Simulation summary

OH-terminated amorphous SiO2 (4.1 OH nm⁻²), reaction O-H* + HfCp(NMe2)3 → O-Hf(C5H5)(NMe2)2* + HNMe2 (HfCp(NMe2)3 = (cyclopentadienyl)tris(dimethylamido)hafnium) at a full inhibitor layer of octylphosphonic acid (bound by OctPO3H2 + OH* → PC8H18O3* + H2O; 4.1 per nm²), less one molecule per cell,, 1.45 nm² cell / ωB97M-V//r²SCAN+rVV10 (remark: not checked against measurements; one patch of a glass that a learned potential made; the reference layer relaxed to a lower form; the slab has a lower form) / reaction energy from the separated reactants to the adsorbed products -0.14 eV / reaction energy between isolated reactants and isolated products -0.56 eV
bare W(110), reaction C4H9S* + H2O → BuSH + OH* at a full inhibitor layer of butanethiol (bound by BuSH → C4H9S* + ½ H2; 6.1 per nm²), 1.48 nm² cell, gas at 10 Pa / transition-state theory on rev-vdW-DF2//r²SCAN+rVV10 (remark: r2SCAN+rVV10 missed its lab check on layers' densities and losses; includes a rearrangement of the surface) / k_B T² d ln k/dT for the reaction from the adsorbed state at 250 °C 0.33 eV / log10(k/s⁻¹) from the adsorbed state at 250 °C 9.1
(2×1) oxygen-covered Mo(110) surface (½ ML in threefold sites), reaction MoCl5 → MoCl4* + Cl* at a full inhibitor layer of butanethiol (bound by BuSH → C4H9S* + ½ H2; 5.0 per nm²), 1.82 nm² cell, gas at 10 Pa / transition-state theory on optB88-vdW//r²SCAN+rVV10 (remark: not checked against measurements; each molecule is taken to wait as the bound ion; from a constrained structure, not a true saddle; the adsorbed precursor is ionized, so this holds only at about one per cell; with estimated vibrations) / log10(k/s⁻¹) from the adsorbed state at 400 °C -10.2
clean Ru(0001) surface, reaction [C6H6N]* + Hf(MeCp)2Me2 → Me* + [C6H6N]Hf(MeCp)2Me* (Hf(MeCp)2Me2 = dimethylbis(methylcyclopentadienyl)hafnium) at a full inhibitor layer of aniline (bound by aniline → C6H6N* + ½ H2; 1.9 per nm²), 1.57 nm² cell / r²SCAN+rVV10 (remark: not checked against measurements) / reaction energy from the separated reactants to the adsorbed products -1.61 eV
bare Co(0001), tricarbonyl(cycloheptatriene)molybdenum adsorbed, 0.84 nm² cell / r²SCAN+rVV10 / minimum interatomic distance between C of the adsorbed molecule and Co of the substrate surface 1.83 angstrom / minimum interatomic distance between Mo of the adsorbed molecule and Co of the substrate surface 2.62 angstrom / minimum interatomic distance between O of the adsorbed molecule and Co of the substrate surface 2.08 angstrom / maximum relative elongation of the molecule's Mo–C bonds on adsorption 11 % / adsorbate net charge from Bader analysis -1.56 e
a-HfO2 with 6.7 F/nm², reaction F* + Hf(MeCp)2Me(OMe) → OMe* + Hf(MeCp)2MeF (Hf(MeCp)2Me(OMe) = methoxo(methyl)bis(methylcyclopentadienyl)hafnium), 1.19 nm² cell, gas at 10 Pa / transition-state theory on ωB97M-V//r²SCAN+rVV10 (remark: not checked against measurements; one patch of a glass that a learned potential made; the slab has a lower form) / E_a for desorption of the gaseous product (Arrhenius, 250 °C) 1.22 eV / log10 of the rate coefficient for desorption of the gaseous product in s⁻¹ at 250 °C 7.6
clean amorphous Al2O3, bis(cyclopentadienyl)ruthenium adsorbed, 1.11 nm² cell / r²SCAN+rVV10 (remark: includes a rearrangement of the surface; one patch of a glass that a learned potential made) / change in the cell's dipole moment on adsorption (positive if its positive end points outward) 1.41 e Å / ΔZPE for adsorption 0.06 eV / entropy change on adsorption (harmonic approximation, 250 °C, 1 bar) -177 J/(mol K)
OH-terminated hexagonal La2O3(0001) at a coverage of 10.0 OH nm⁻², HfCl4 adsorbed on a full inhibitor layer of butanethiol (bound by BuSH + OH* → C4H9S* + H2O; 5.8 per nm²), 1.20 nm² cell / HSE06-D3(BJ)//r²SCAN+rVV10 (remark: not checked against measurements; the slab has a lower form; the surface has many forms, and lower ones may exist) / adsorption energy for molecular (undissociated) adsorption, negative if favorable -0.42 eV